Compound	System	Method	Remark	ΔH_298 with respect to the isolated reactants [kJ/mol]
reactant complex of the gas-phase reaction HfCpCl3 + Si(NH2)4 → Hf(NHSi(NH2)3)CpCl2 + HCl	singlet; second reactant: a molecular model of an amino group; surface modeled: silicon nitride	PBE0-D3(BJ)//ωB97X-D3(BJ)	not checked against measurements	-123.0
intermediate complex in the ligand exchange Rh(CH₂CHCH₂)₃ + Al(C₂H₅)₃ → Rh(CH₂CHCH₂)₂(C₂H₅) + Al(CH₂CHCH₂)(C₂H₅)₂ in the gas phase	singlet, with both the reactant and the product bonds	PBE0-D3(BJ)//ωB97X-D3(BJ)	not checked against measurements	-9.3
an intermediate of the gas-phase ligand exchange Al(CH3)2Cl + BH3 → AlH(CH3)2 + BH2Cl	singlet, with both the old and the new bonds	ωB97M-V//ωB97X-D3(BJ)	not checked against measurements	-80.1
the reactant complex of the gas-phase abstraction Ru(CH2CHCHCH2)(PhEt) + CH3 → Ru(cyclo[C(CH2CH2)CHCHCHCHCH])(CH2CHCHCH2) + CH4	doublet; PhEt: ethylbenzene	r2SCAN-D4//ωB97X-D3(BJ)	not checked against measurements	-0.4
product complex (PC) for the ligand exchange NbI₅(g) + Zn(C₂H₅)₂(g) → Nb(C₂H₅)I₄(g) + Zn(C₂H₅)I(g)	S = 0	PBE0-D3(BJ)//ωB97X-D3(BJ)	not checked against measurements	-127.8
product complex of the gas-phase silylation Rh(acac)3 + SiH4 → Rh(SiH3)(acac)2 + Hacac	singlet; Hacac: acetylacetone (enol), acac: acetylacetonate	PBE0-D3(BJ)//ωB97X-D3(BJ)	not checked against measurements	-42.9
product complex of the gas-phase protolysis Nb((CH3)3CN)(N(CH3)2)3 + HCOOH → Nb((CH3)3CN)(N(CH3)2)2(HCOO) + HN(CH3)2	S = 0	PW6B95-D3(BJ)//ωB97X-D3(BJ)	not checked against measurements	-154.3
intermediate of the gas-phase ligand exchange MoH2Cp2 + Al(CH3)3 → MoH2(CH3)Cp + Al(CH3)2Cp	singlet, with both the reactant and the product bonds	ωB97M-V//ωB97X-D3(BJ)	not checked against measurements	169.5
reactant complex for gas-phase oxidative addition of HCl to Ru(C₆H₆) to give RuH(C₆H₆)Cl	on the triplet surface	PBE0-D3(BJ)//ωB97X-D3(BJ) (ωB97X-V for some structures)	not checked against measurements	-47.3
reactant complex of the gas-phase protolysis MoOCl4 + HN(CH3)2 → MoO(N(CH3)2)Cl3 + HCl	S = 0	PW6B95-D3(BJ)//ωB97X-D3(BJ)	not checked against measurements	-94.2
pre-reactive complex for MoO₂Br₂ + cyclo-(NHSiH₂NHSiH₂) → MoO₂(NHSiH₂NHSiH₂Br)Br (gas phase)	singlet; second reactant: a molecular model of a silazane ring of two Si; surface modeled: silicon nitride	PBE0-D3(BJ)//ωB97X-D3(BJ)	not checked against measurements; a structure keeps a stray imaginary mode	-55.7
the reactant complex of the gas-phase oxidative addition Ir(acac)(CO) + HCl → IrH(acac)Cl(CO)	singlet; acac: acetylacetonate	ωB97M-V//ωB97X-D3(BJ)	not checked against measurements	-99.3
product complex of the gas-phase protolysis Rh(acac)3 + HI → Rh(acac)2I + Hacac	singlet; Hacac: acetylacetone (enol), acac: acetylacetonate	ωB97M-V//ωB97X-D3(BJ)	not checked against measurements	-58.6
reactant complex of the gas-phase reaction Al(CH3CH(CH3)O)(CH3)2 + cyclo[NHSiH2NHSiH2] → Al(NHSiH2NHSiH2OCH(CH3)2)(CH3)2	singlet; second reactant: a molecular model of a silazane ring of two Si; surface modeled: silicon nitride	ωB97M-V//ωB97X-D3(BJ)	not checked against measurements; a structure keeps a stray imaginary mode	-93.7
product complex (PC) for the ligand exchange TaF₅(g) + Al(CH₃)₂Cl(g) → TaClF₄(g) + Al(CH₃)₂F(g)	S = 0	PBE0-D3(BJ)//ωB97X-D3(BJ)	not checked against measurements	-131.4
an intermediate of the gas-phase ligand exchange SnCl2 + Al(CH3)3 → Sn(CH3)Cl + Al(CH3)2Cl	singlet, with both the old and the new bonds	r2SCAN-D4//ωB97X-D3(BJ)	not checked against measurements	-90.7
reactant complex (RC) for the ligand-exchange reaction MoO₂I₂ + AlH(CH₃)₂ → MoH(O)₂I + Al(CH₃)₂I in the gas phase	S = 0	PW6B95-D3(BJ)//ωB97X-D3(BJ)	not checked against measurements	-94.8
intermediate of the gas-phase ligand exchange Pt(CH3)2(cod) + Si2H6 → PtH(CH3)(cod) + CH3SiH2SiH3	singlet, whose only reacting bonds are the old Pt-C and the new Pt-H; cod: 1,5-cyclooctadiene	ωB97M-V//ωB97X-D3(BJ)	not checked against measurements	-4.2
reactant complex (RC) for the ligand-exchange reaction AlF₃ + SiH₂I₂ → AlF₂I + SiH₂FI in the gas phase	S = 0	r2SCAN-D4//ωB97X-D3(BJ)	not checked against measurements	-57.9
intermediate formed en route to W(HCOO)(OH)Cl₂ in the gas-phase addition reaction between WO₂Cl₂ and HCHO	singlet, whose only reacting bonds are the old H-C and the new C-O	r2SCAN-D4//ωB97X-D3(BJ)	not checked against measurements; strong spin-orbit coupling is left out	-44.3
gas-phase encounter complex of HfI₄ and C₆H₅OH leading to Hf(OC₆H₅)I₃ and HI	singlet; second reactant: a molecular model of a phenolic hydroxyl; surface modeled: an oxidised carbon mask, or a resist	ωB97M-V//ωB97X-D3(BJ)	not checked against measurements	-57.1
reactant complex (RC) for the ligand-exchange reaction TaBr₅ + AlH(CH₃)₂ → TaHBr₄ + Al(CH₃)₂Br in the gas phase	S = 0	ωB97M-V//ωB97X-D3(BJ)	not checked against measurements	-71.5
the reactant complex of the gas-phase abstraction WOCl4 + CH3 → WOCl3 + CH3Cl	doublet	PW6B95-D3(BJ)//ωB97X-D3(BJ)	not checked against measurements; strong spin-orbit coupling is left out	-23.9
pre-reactive complex for HfCl₄ + cyclo-(OSiH₂OSiH₂OSiH₂) → Hf(OSiH₂OSiH₂OSiH₂Cl)Cl₃ (gas phase)	singlet; second reactant: a molecular model of a siloxane ring of three Si; surface modeled: silica	ωB97M-V//ωB97X-D3(BJ)	not checked against measurements	-49.9
the reactant complex of the gas-phase ligand exchange AlCl3 + Al(CH3)3 → Al(CH3)Cl2 + Al(CH3)2Cl	singlet	r2SCAN-D4//ωB97X-D3(BJ)	not checked against measurements	-54.5
reactant complex of the gas-phase abstraction Ru(C6H6)(chd) + NH2 → Ru(cyclo[CH2CHCHCHCHCH])(C6H6) + NH3	doublet; chd: 1,3-cyclohexadiene	PBE0-D3(BJ)//ωB97X-D3(BJ)	not checked against measurements	-10.1
gas-phase PtF₆ + CH₃ abstraction product complex before separation into PtF₅ and CH₃F	S = 1/2	PBE0-D3(BJ)//ωB97X-D3(BJ)	not checked against measurements; strong spin-orbit coupling is left out	-364.0
reactant complex of the gas-phase abstraction Rh(EtCp)(chd) + H → Rh(cyclo[C(CH2CH2)CHCHCHCH])(chd) + H2	doublet; chd: 1,3-cyclohexadiene	r2SCAN-D4//ωB97X-D3(BJ)	not checked against measurements	-122.7
an intermediate of the gas-phase ligand exchange GaF3 + AlCl3 → GaClF2 + AlCl2F	singlet, with both the old and the new bonds	PW6B95-D3(BJ)//ωB97X-D3(BJ)	not checked against measurements	-183.0
NbF₅·(CH₃)₂NNH₂ adduct preceding gas-phase protolysis to Nb(CH₃N(CH₃)NH)F₄ and HF	S = 0	PW6B95-D3(BJ)//ωB97X-D3(BJ)	not checked against measurements	-122.9
reactant complex of the gas-phase abstraction Ni(dmap)2 + OH → Ni(CH3N(CH3)CH2C(CH3)O)(dmap) + H2O	doublet; dmap: 1-dimethylamino-2-propoxide	PBE0-D3(BJ)//ωB97X-D3(BJ)	not checked against measurements	-135.1
intermediate complex in the ligand exchange NbCl₅ + AlH₃ → NbHCl₄ + AlH₂Cl in the gas phase	singlet, with both the reactant and the product bonds	PBE0-D3(BJ)//ωB97X-D3(BJ)	not checked against measurements	-131.7